DFT results

| crystal | space group | system | functional | result | observed |
|---|---|---|---|---|---|
| C2H8Cl2N4Te2Zn | P-1 | - | MACE-MPA-0+D3(BJ) (machine-learned potential) | bulk modulus 13 GPa | - |
| Mg2CdZn2O5 | I-4m2 | - | SevenNet-0 (machine-learned potential) | lowest optical phonon at the zone centre (negative if imaginary) 68.56 cm⁻¹ | - |
| UAsTe | P4/nmm | ε_biax = +3% in the (001) plane | AM05+SOC | theoretical band gap 0.00 eV | unstrained UAsTe (UGeTe type, I4/mmm): band gap = 0 eV (metallic, no gap) |
| RbNiF3 | Pm-3m | in the KNiF3 lattice | LAK | net moment 0.00 μB/atom | unstrained RbNiF3 (6H, P63/mmc): saturation moment per atom = 0.152 μB |
| tetragonal zircon BiVO4 | - | under uniaxial strain of +2.25% in the [001] direction, other dimensions fixed | HSE06 | theoretical smallest direct gap 3.924 eV; energy relative to the unstrained cell 6.215 meV/atom; uniaxial stress, positive in tension 6.012 GPa | - |
| Zr6CrAs2 | P-62m | at 15 GPa | optB88-vdW | density of states within about 0.2 eV of the Fermi level 0.724 states/eV per atom | - |
| Zr3S4Se2 | - | two-dimensional crystal | PBEsol | hole mass (harmonic mean over directions) 0.185 m_e | - |
| Y2Zn2Co | Immm | 15 GPa | LDA | density of states within about 0.2 eV of the Fermi level 0.565 states/eV per atom | - |
| IrCo5 | P-62m | shear strain of +1.2% between the [1-100] and [0001] directions | PBEsol | density of states within about 0.2 eV of the Fermi level 1.219 states/eV per atom; spin polarisation near the Fermi level -8.61 %; largest spin moment on one atom 1.653 μB; energy relative to the unstrained cell 0.573 meV/atom; shear stress 1.376 GPa | - |
| beta-PbO | Pbcm | 2 GPa | rev-vdW-DF2 | mean electron mass 0.28 m_e | - |
| C2H2BClF3N | P-1 | 0.5 GPa | LDA | theoretical band gap 4.37 eV | - |
| Mg4ZnSSe4 | P1 | -1% strain applied along the [001] axis | r2SCAN | mean electron mass 0.21 m_e | - |